DFT results

Within r2SCAN, a Zn atom (bonded to 4 O; 3.53 Å from the defect) at interstitial H (charge -1; as H on metal; nearest metals Zn at 1.6 Å, Ga at 1.7 Å, Zn at 3.0 Å, Zn at 3.2 Å and Ga at 3.3 Å) in amorphous form of InGaZnO4 (remark: such values missed their lab check; a learned potential made the glass; usually not the lowest form at this charge) is found to have a ⁶⁷Zn quadrupolar coupling constant C_Q of 34.5 MHz and an asymmetry ηQ of the quadrupole coupling tensor of 0.35.